bixbyite In$_2$O$_3$ (No. 206), Al-for-In substitution (AlIn), at the In site with 6 O neighbors (average distance 2.18 Å), spin moment 1 μB in the +1 charge state and 0 μB in the 0 charge state, with the +1 charge state in a metastable structure; HISS + one-dimensional multiphonon theory with HSE06 coupling (remark: the host also self-traps holes; from an extrapolated curve; such values missed their lab check badly, and real capture can be far faster); direct multiphonon hole capture cross-section at 300 K, charge state 0 2.2e-15 cm²
free-standing (001) slab of polar orthorhombic (Pca21) HfO$_2$ with 4 cation layers, 1 by 2 cell, polar axis c, positive face gains and negative face loses 1 O²⁻ per 52 Å² cell, face names follow the film's polarization when cut; r²SCAN+rVV10 (remark: not checked against measurements; the film left that phase as it relaxed, and what it became depends on the search); mean cation–anion bond length in cation layer 1 (numbered from the positively polarized face) 2.028 Å; mean cation–anion bond length in cation layer 2 (numbered from the positively polarized face) 2.119 Å; mean cation–anion bond length in cation layer 3 (numbered from the positively polarized face) 2.119 Å; mean cation–anion bond length in cation layer 4 (numbered from the positively polarized face) 2.039 Å
amorphous InGaZnO_x (In/Ga/Zn molar ratio 3/1/2), In atom (bonded to 5 O; 2.94 Å from the defect) at an O vacancy holding one H (charge +1; as H on metal; the missing O was bonded to 2 In and 2 Zn; nearest metals Zn at 1.9 Å, In at 2.1 Å, In at 2.9 Å, Zn at 3.1 Å and Ga at 3.1 Å); r²SCAN (remark: not checked against measurements; a learned potential made the glass; without the cell's charged background, about 0.2 eV higher per unit of positive charge; with the core hole its sign may differ); In 1s BE shift (initial state only) vs. mean In BE of the defect-free film -0.31 eV; initial-state In 1s core-level binding energy shift relative to the same atom in the defect-free structure -0.06 eV
the reaction Rh(acac)2* → Rh(CH3C(O)CHC(CH2)O)(acac)* + H* on Rh(111), acac: acetylacetonate; harmonic transition-state theory on optB88-vdW//rev-vdW-DF2 (remark: the same calculation in rev-vdW-DF2 missed its lab check on barriers); base-10 logarithm of the forward reaction rate constant in s⁻¹ at 200 °C 9.9; base-10 logarithm of the forward reaction rate constant in s⁻¹ at 300 °C 10.6; base-10 logarithm of the forward reaction rate constant in s⁻¹ at 400 °C 11.1; log10 of the reverse reaction rate per site in s⁻¹ at unit coverages and 300 °C 6.6
N(CH$_3$)$_3$ transfer from adsorbed Al(N(CH$_3$)$_3$) to the W(110) surface leaving a bare Al adatom; rev-vdW-DF2 (remark: this method missed its lab check; the barrier may be too low, as DFT didn't follow the whole path); activation barrier relative to the adsorbed reactant 1.00 eV
interstitial oxygen in low-density amorphous InGaZnO$_4$ (4.75 g/cm³), at a site where it rests at charge 0 as a peroxide ion, with O bonded to Zn at 2.01 Å, In at 2.25 Å, and O bonded to Ga at 1.90 Å, In at 2.27 Å, Fermi level at the conduction band minimum, against ½O2; HISS (remark: a learned potential made the glass; not checked against measurements, and a related check on crystals missed; one site in one model); energy required to form the defect in charge state 0 0.63 eV; energy required to form the defect in charge state -2 -1.99 eV
reaction SiC* → C* + Si* on Al-terminated γ-TiAl(110); harmonic transition-state theory on r²SCAN+rVV10//rev-vdW-DF2 (remark: the same calculation in rev-vdW-DF2 missed its lab check on barriers; the slab's lower magnetic state isn't used); base-10 logarithm of the forward reaction rate constant in s⁻¹ at 200 °C 5.0; base-10 logarithm of the forward reaction rate constant in s⁻¹ at 300 °C 6.3; base-10 logarithm of the forward reaction rate constant in s⁻¹ at 400 °C 7.3; log10 of the reverse reaction rate per site in s⁻¹ at unit coverages and 300 °C 10.5
amorphous SiO2 with 4.1 OH per nm², tetrakis(tert-butoxo)hafnium adsorbed on a full inhibitor layer of (dimethylamino)trimethylsilane (bound by SiMe3(NMe2) + H* → SiC3H9* + C2H7N; 2.8 per nm²), less one molecule per cell,, 1.45 nm² cell; transition-state theory on rev-vdW-DF2//r²SCAN+rVV10 (remark: not checked against measurements; one patch of a glass that a learned potential made; the slab has a lower form; with estimated vibrations); common logarithm of k$_{des}$ in s⁻¹ for the molecularly adsorbed species leaving intact at 150 °C 12.4
aqueous reaction Ge(OH)$_3$-NH$_2$ + F⁻ (Ge–N cleavage, cluster model of an oxidized Ge nitride surface), with 3 extra explicit water molecules and 1 M etchant, via an associative route; DLPNO-CCSD(T)/CBS//B3LYP-D4 plus ωB97M-V/SMD solvation (remark: this method missed its lab check); Δ‡G at 25 °C (greatest increase from the reactants or any preceding local minimum) 52.3 kJ/mol; log10(k$_{Eyring}$/s⁻¹) per bond at 25 °C with 1 mol/L etchant 3.6
Si, Al interstitial ($\mathrm{Al_{i}}$), net magnetization 1 μB (q = +2), 0 μB (q = +1); DD-r²SCAN + one-dimensional multiphonon theory with HSE06 coupling (remark: other routes probably dominate; such values missed their lab check badly, and real capture can be far faster); direct multiphonon hole capture cross-section at 300 K, charge state +1 6.3e-24 cm²
asymmetric 43.2° grain boundary (5 -8 4)/(-10 -2 1) (Σ35) in fluorite AuAl2; PBEsol with spin–orbit coupling + Landauer transport (remark: the same calculation in r2SCAN missed its lab check on pure metals' clean boundaries; may not be converged); AR 1.30 fΩ m²; average probability that an electron coming from the (5 $\bar{8}$ 4) grain is reflected 47.6 %; average probability that an electron coming from the ($\bar{1}$0 $\bar{2}$ 1) grain is reflected 45.9 %; area-normalised Landauer conductance, G/A 0.3597 ×10¹⁵ S/m²
reaction Mo(N(CH3)2)(NH3)* → Mo(N(CH3)2)* + NH3* on Mo/N-terminated β-Mo2N(001); optB88-vdW//rev-vdW-DF2 (remark: this method puts whole depositions too far uphill; the program warned about an electronic state); ΔE$_{rxn}$ (species adsorbed separately) 0.07 eV
the gas-phase ion-pair formation e⁻ + Ga(OMe)3 → Ga(OMe)2⁻ + OCH3⁺ (rearranged) + e⁻; r²SCAN-D4//ωB97X-D3(BJ) (remark: not checked against measurements); thermodynamic threshold (T = 0 K) 8.76 eV
the aqueous conversion of [Ce(OH)(H2O)8]²⁺ (capped square antiprismatic, doublet) to [Ce(OH)(H2O)6]²⁺ (pentagonal bipyramidal, doublet), balanced by liquid water; ωB97M-V/SMD//B3LYP-D4 with 12 explicit outer waters and a learned potential's vibrations (remark: not checked against measurements; unsure by about 10 kJ/mol); standard ΔG at 25 °C 0.0 kJ/mol
CuAu-ordered Ga$_{0.5}$Al$_{0.5}$As, Pb-for-Al substitution (PbAl), chemically ordered alloy; HSE (remark: this method missed its lab check); most positive stable charge 1 e
gas-phase dissociative ionization e⁻ + SnMe(NH2)3 → Sn(NH2)3⁺ + CH3 + 2 e⁻; ωB97M-V//ωB97X-D3(BJ) (remark: not checked against measurements; a structure keeps a stray imaginary mode); thermodynamic threshold (T = 0 K) 9.37 eV
α-AlF$_3$(01$\bar{1}$2) with one extra AlF$_3$ formula unit, reaction AlH2* + F* + SiH4(g) → AlH3* + SiH3F(g) at the added Al atom (originally bonded to 5 F), surface unit cell of 1.92 nm²; rev-vdW-DF2//r²SCAN+rVV10 (remark: not checked against measurements; a state may be metastable); ligand uptake energy (negative = exothermic) 1.10 eV
insertion SnCl$_4$(g) + SiF$_2$(g) → Sn(SiClF$_2$)Cl$_3$(g); CCSD(T)//ωB97X-D3(BJ); Δ$_r$H(298 K) -169.0 kJ/mol
gas-phase reaction InCl2(NEt2) → InCl2(NHEt) + C2H4; PBE0-D3(BJ) (remark: not checked against measurements); ΔH$_{rxn}$ at 298 K 89.6 kJ/mol; molar reaction entropy Δ_rS_m at 298 K and 1 bar 165 J/(mol K)
CH$_3$CHNHCH$_3$ on Ru(10$\bar{1}$5); r²SCAN+rVV10//rev-vdW-DF2 (remark: the same calculation in rev-vdW-DF2 missed its lab check); formation energy w.r.t. CH$_4$(g) + NH$_3$(g) + H$_2$(g) 1.02 eV
aqueous Al-Sb scission with HF as the etching species (Al(OH)$_2$(H$_2$O)-SbH$_2$ cluster for AlSb), 3 additional explicit water molecules, 1 M etchant, pathway in which the metal first binds the incoming group; PBE0-D3(BJ)/SMD//B3LYP-D4 (remark: this method missed its lab check; the metal has fewer neighbors than in many solids, so may react far more easily than its film; the metal may hold too few waters; ωB97M-V's barriers on metals are below measured ones); Δ‡G at 25 °C (greatest increase from the reactants or any preceding local minimum) 41.9 kJ/mol; log10(k$_{Eyring}$/s⁻¹) per bond at 25 °C with 1 mol/L etchant 5.4
amorphous InGaZnO_x (In/Ga/Zn molar ratio 3/1/1), In atom (bonded to 5 O; to 6 O without the defect; 2.94 Å from the defect) at interstitial H (charge -1; as H on metal; nearest metals In at 1.8 Å, Zn at 1.9 Å, Ga at 2.7 Å, In at 2.9 Å and In at 3.3 Å); LAK on r²SCAN geometries (remark: such values missed their lab check, which had only other elements; a learned potential made the glass; usually not the lowest form at this charge); ¹¹⁵In NQCC (C_Q) 192 MHz
amorphous Al$_2$O$_3$ capped with amorphous HfO$_2$, O atom (bonded to 4 Al at 1.81 to 2.11 Å; 3.9 Å into the amorphous Al2O3 from the interface) in a stack; HSE (remark: one small model of the interface); ground-state O partial charge from intrinsic atomic orbitals -0.86 e
pristine RuAl(110), surface Ru atom (bonded to 6 Al and 4 Ru, and to N of the adsorbate; 0.1 Å above the adsorbate-free surface's top heavy atom) beside intact adsorbed NH3, adsorbate coverage of 1.00 per nm²; RPBE ΔSCF on r²SCAN+rVV10 geometries (remark: its lab check passed, but had no case like this); Ru 3d5/2 binding energy shift relative to the substrate peak 0.20 eV